DFT results

Crystal; Case; Method; Remark; Result
4H-SiC (space group P6₃mc) in which Mn replaces 6.25% of the Si atoms (3.0×10²¹ cm⁻³); ordered array of neutral impurities on quasi-cubic (k) sites, 4 nearest-neighbor C, pure host's r2SCAN lattice, local symmetry 3m, spin-orbit coupling neglected; r²SCAN; not checked against measurements; calculated band gap of the undoped host 2.605 eV
2H-WSe2 (P63/mmc) with Ru on 4.17% of the W sites (6.7×10²⁰ cm⁻³); bulk layered crystal, periodic array of neutral dopants, at the undoped r2SCAN+rVV10 lattice, site symmetry mm2, no spin-orbit coupling; LAK on r²SCAN+rVV10 geometries; not checked against measurements; calculated band gap of the undoped host 1.201 eV
SiGe (F-43m) with Mn on 3.12% of the Ge sites (7.3×10²⁰ cm⁻³); ordered alloy, periodic array of neutral dopants, at the undoped r2SCAN lattice, no spin-orbit coupling; HSE06 on r²SCAN geometries; not checked against measurements; calculated band gap of the undoped host 1.091 eV
F-43m InAs containing 5.6×10²⁰ cm⁻³ of Al_In defects (3.12% of In sites); periodic dopant array, charge state q = 0, cell fixed to the undoped r2SCAN+rVV10 lattice, no SOC; TASK on r²SCAN geometries; not checked against measurements; "calculated band gap of the undoped host 0.654 eV; calculated gap between the doped cell's filled and empty bands (at the sampled k-points) 0.697 eV"
Se-doped In2O3 (Ia-3, 4.17% of O sites substituted, 1.9×10²¹ cm⁻³); periodic neutral impurities, r2SCAN lattice of the undoped host, spin-orbit coupling neglected; r²SCAN; not checked against measurements; calculated band gap of the undoped host 1.647 eV
F-43m GaAs containing 6.9×10²⁰ cm⁻³ of Ca_Ga defects (3.12% of Ga sites); periodic neutral impurities, r2SCAN lattice of the undoped host, spin-orbit coupling neglected; TASK on r²SCAN geometries; not checked against measurements; calculated band gap of the undoped host 1.550 eV
Fd-3m diamond containing 5.5×10²¹ cm⁻³ of substitutional Te (3.12% of all C sites); neutral dopants in a periodic supercell, lattice constants fixed at the undoped r2SCAN values, 3m site symmetry, without SOC; HSE06 on r²SCAN geometries; not checked against measurements; calculated band gap of the undoped host 5.296 eV
AlP (F-43m) with Ge on 6.25% of the P sites (1.5×10²¹ cm⁻³); periodic array of neutral dopants, at the undoped r2SCAN lattice, no spin-orbit coupling; HSE06 on r²SCAN geometries; not checked against measurements; calculated band gap of the undoped host 2.284 eV
γ-InSe (R3m) doped with Si on 6.25% of the In sites (1.1×10²¹ cm⁻³); bulk layered, fixed cell of the undoped crystal (r2SCAN+rVV10), periodic neutral dopants, upper-half site (along z) with 3 Se and 1 In nearest neighbors, 3m site, SOC excluded; HSE06 on r²SCAN+rVV10 geometries; not checked against measurements; calculated band gap of the undoped host 1.119 eV
4H-SiC (P63mc) with Bi on 1.56% of the C sites (7.6×10²⁰ cm⁻³); periodic array of neutral dopants, site beside 4 Si (hexagonal), at the undoped r2SCAN lattice, site symmetry 3m, no spin-orbit coupling; TASK on r²SCAN geometries; not checked against measurements; calculated band gap of the undoped host 2.955 eV
InGaZnO4:Ce (R3m, 11.1% substitution on the In site, [Ce] = 1.4×10²¹ cm⁻³); layered Ga/Zn ordering, periodically repeated neutral impurities, r2SCAN lattice of the pure host crystal, spin-orbit coupling not included; HSE06 on r²SCAN geometries; not checked against measurements; calculated band gap of the undoped host 2.995 eV
F-43m GaSb containing 2.7×10²⁰ cm⁻³ of C_Sb defects (1.56% of Sb sites); periodic dopant array, charge state q = 0, cell fixed to the undoped r2SCAN+rVV10 lattice, no SOC; LAK on r²SCAN geometries; not checked against measurements; calculated band gap of the undoped host 0.761 eV